Calculations on V_O near the amorphous-Al2O3/SnO(001) interface (7.6 Å into the SnO from interface 2, at a site bonded to 4 Sn, Fermi level at the VBM of SnO, against O2 molecules) with r2SCAN+rVV10 (remark: one site in one model; not converged with the cell's size; not checked against measurements) yield an E^f (q = +2) of 4.99 eV. With RPBE//rev-vdW-DF2, we obtain for Al(CH3CH(CH2)CH3)3 adsorbed on Al/Ni-terminated NiAl(110) precovered with 1.2 iPr-amd per nm² (1.64 nm² cell, iPr-amd: N,N'-diisopropylacetamidinate) (remark: a rough estimate, and no saddle; the path's top lies elsewhere) a penetration energy of the molecule through the preadsorbed layer vs. gas phase of 5.32 eV. With r2SCAN+rVV10//rev-vdW-DF2, we obtain for H-precovered Mo(110) (11.4 H per nm²) with adsorbed Mo(C6H6)(CO)3 (1.75 nm² cell) (remark: the same calculation in rev-vdW-DF2 missed its lab check on clean surfaces) a ΔE_ads (negative for stable adsorption) of -5.09 eV. Calculations on an O atom (bonded to 2 In and 1 Ga; 1.89 Å from the defect) at interstitial H (charge +1; as a hydroxyl; nearest metals In at 2.5 Å, In at 2.7 Å, In at 2.7 Å, In at 2.8 Å and In at 2.9 Å) in amorphous In-Ga-O with In:Ga = 2:1 with r²SCAN (remark: not checked against measurements; a learned potential made the glass; without the cell's charged background, about 0.2 eV higher per unit of positive charge; with the core hole its sign may differ) yield an O 1s binding energy shift in the initial-state approximation, relative to the O mean in the pristine film of 0.15 eV and an initial-state contribution to the O 1s binding energy shift, referenced to the same atom with no defect present of 0.36 eV. With HSE06 ΔSCF on r2SCAN+rVV10 geometries, we obtain for a Ta atom (bonded to 5 Cl, and to N of the surface) of intact adsorbed TaCl5 on NH2/H-terminated Si(100)-(2×1) (one of each per dimer, all NH2 on the same side of the dimer row) (coverage 0.85 per nm²) (remark: not checked against measurements; less sure, as electrons probably drifted into a level that the hole pulls down; less sure for a transition metal in a compound) an EB(Ta 4f7/2) − EB(Ta 4f7/2 of Ta bonded to 5 Cl in gas-phase TaCl5) of -3.07 eV. Calculations on MgF2 in P42/mnm (rutile-type structure, in tension along [100], other stresses relaxed) with r²SCAN yield a Mg-F bond length (most elongated bond of this type) under a tensile strain of 0% of 1.975 Å, a Mg-F bond length (most elongated bond of this type) under a tensile strain of 1% of 1.979 Å, a Mg-F bond length (most elongated bond of this type) under a tensile strain of 2.5% of 1.986 Å, a Mg-F bond length (most elongated bond of this type) under a tensile strain of 5% of 1.999 Å, a Mg-F bond length (most elongated bond of this type) under a tensile strain of 7.5% of 2.016 Å and a Mg-F bond length (most elongated bond of this type) under a tensile strain of 10% of 2.037 Å. With HSE06-D3(BJ)//r2SCAN+rVV10, we obtain for the reaction Ga(C2H5)3(g) + H* → Ga(C2H5)2* + C2H6(g) (exchange with a surface group; the molecule's C atom bonds to the surface group's H atom, and the rest of the molecule stays on the surface) at a surface P atom on GaP(001)-(2×2), H-covered (one H on each dimer, 1.18 nm² cell) (remark: not checked against measurements; includes a rearrangement after desorption) a maximum uphill energy along the full pathway through desorption, from any state to any later one of 0.87 eV. Calculations on a freestanding Hf0.5Zr0.5O2 membrane with (100) faces and 6 cation layers, derived from the antipolar orthorhombic Pbca polymorph (indexed on a 10.0 × 5.2 × 5.1 Å cell, Hf and Zr in alternate planes, with 1 × (O replaced by 2 Cl) on each face per 27 Å² cell) with LDA on r2SCAN+rVV10 geometries (remark: not checked against measurements) yield a surface energy (mean of both faces, relative to the crystal and free HCl and H2O at 0 K) of 0.99 J/m2, an energy above the monoclinic bulk (space group P21/c), with HCl and H2O referenced to the free molecules at 0 K of 299.5 meV per cation, an E_rel of the parent crystal (reference: bulk monoclinic P21/c) of 26.8 meV per cation and a magnitude of the vacuum-level step across the film of 0.00 eV.